The O_C-O_C complex in cubic diamond (C) (charge -1, spin 1/2, about Cs symmetry, nucleus: C with 3 C at 1.48 to 1.49 Å, with the most spin) was studied in HSE06, where its isotropic ¹³C hyperfine coupling a equals 188 MHz, its axial ¹³C hyperfine coupling b (A∥ = a + 2b) equals 74.1 MHz, its net spin on the atom (in its Voronoi cell) equals 0.631 electrons, its net s spin on the atom (in its PAW sphere) equals 0.039 electrons and its net p spin on the atom (in its PAW sphere) equals 0.406 electrons.
The Mg_Ga-Mg_Ga complex in hexagonal GaN (charge -1, spin 1/2, about Cs symmetry, nucleus: Mg with 4 N at 2.01 to 2.10 Å, part of the defect, 2.1 Å from the atom with the most spin) was studied in PBEsol on HSE06 geometries, where its quadrupole coupling eQVzz/h of ²⁵Mg equals 7.49 MHz and its net spin on the atom (in its Voronoi cell) equals 0.010 electrons.
A Pt_Sc center in ordered Sc0.125Al0.875N [Cm] (atomically ordered alloy) was studied in r2SCAN with HSE06 band edges (remark: spin-orbit coupling matters here, and is left out; less sure for a partly filled d or f shell; an unsure finite-size correction; the host's gap may be too narrow), where its transition level above valence band (-2/-3) equals 4.37 eV and its transition level below conduction band (-2/-3) equals 0.97 eV.
Within HSE06 on r2SCAN+rVV10 geometries, antipolar orthorhombic HfO2 (space group Pbca) in which aluminum and silicon substitute for 12.5% and 6.25% of the cations, respectively, and 3.12% of the oxygen sites are left empty to compensate (relaxed lattice parameters and positions (zero stress), one Hf26Al4Si2O62 SQS, no configurational averaging) (remark: not checked against measurements) is found to have a highest filled level relative to the polar Pca21 phase's (aligned at the anions) of 0.22 eV and a lowest empty level relative to the polar Pca21 phase's (aligned at the anions) of 0.24 eV.